Calculated properties

compound, space group, case, method, remark, work function [eV]
MgY3Pd2CuAl2, No. 38, "(010) facet, 18.5 Å thick layer", r²SCAN+rVV10, -, 3.01
Nb4N5, No. 87, "(100) facet, 13.7 Å thick layer", TM, doubtful: the cell may not be fully relaxed, 3.08
Ta3W2Mo, No. 123, "(110) facet, 9.1 Å thick layer", vdW-DF-cx, -, 4.46
Sc3NiAl3Si2, No. 189, "(10-10) facet, 17.0 Å thick layer", LDA, -, 3.57
SrRuGe3, P63/mmc, "(11-20) surface, 6.1 Å film", HSE06, -, 4.40
Ca2AgGaN, P21/m, "(001) surface, 14.7 Å film", HSE12s, -, 2.46
La3Ir3Ga2, No. 63, "(110) facet, 7.8 Å thick layer", r²SCAN+D3(BJ), -, 2.65
NiZn13, No. 12, "(110) facet, 12.0 Å thick layer", HISS, -, 4.55
Nb5IrRh4, P4/mmm, "(110) surface, 4.0 Å film", PBEsol, -, 4.31
TiPtAu, No. 107, "(110) facet, 7.1 Å thick layer", r2SCAN, -, 4.73
MgLaSn, No. 139, "(100) facet, 9.1 Å thick layer", LDA, -, 3.54
La3BiSe2, No. 164, "(10-10) facet, 15.2 Å thick layer", PBEsol, -, 3.05
ZrAuGa, -, "(11-20) film, about 9 Å thick, with Cu for the outermost Au", PBEsol, -, 4.22
Nb2Al3, C2/m, "(100) surface, 6.9 Å film", LDA, -, 4.01
Sc5Pd4Zn, No. 123, "(110) facet, 9.2 Å thick layer", r2SCAN, -, 3.62
TiPdNiAu, I-4m2, "(100) surface, 5.8 Å film", r2SCAN, -, 4.46